Simulation summary

DFT-PBEsol predicts that the V-Fe-Ni compound V2FeNi3 (P4/mmm) (on the lattice of Mn2FeNi3) has a mean distance to the nearest neighbour of 2.434 Å and a mean distance from the V site to its 12 nearest neighbours of 2.477 Å.